{"compound": "tetragonal CsCaBN2", "space_group": "I-4m2, tetragonal", "method": "r²SCAN", "cell volume per atom [A^3/atom]": 24.9}
{"compound": "Ti3Ru", "space_group": "Cmcm", "method": "MACE-MPA-0 (machine-learned potential)", "cell volume per atom [A^3/atom]": 15.6}
{"compound": "trigonal bismuth oxysulphide", "space_group": "P-3m1, trigonal", "system": "(0001)-plane biaxial strain: +1%", "method": "GGA-PBEsol", "cell volume per atom [A^3/atom]": 18.4}
{"compound": "orthorhombic HfV2Al2In2", "space_group": "Imm2, orthorhombic", "method": "GGA-PBEsol", "cell volume per atom [A^3/atom]": 17.1}
{"compound": "tetragonal TiNb2Mn3", "space_group": "P4/mmm, tetragonal", "system": "ε_[100] = -1%, uniaxial", "method": "GGA-PBEsol", "cell volume per atom [A^3/atom]": 13.4}
{"compound": "Rb2AgRhF6", "space_group": "Fm-3m", "method": "r²SCAN", "cell volume per atom [A^3/atom]": 16.3}
{"compound": "L1₁-ordered PtCu", "system": "(11-20)-plane biaxial strain: +1.5%", "method": "PET-OMAD-S (machine-learned potential)", "cell volume per atom [A^3/atom]": 13.6}
{"compound": "MgAu2Al", "space_group": "P63/mmc", "method": "PET-OMat-S (machine-learned potential)", "cell volume per atom [A^3/atom]": 18.3}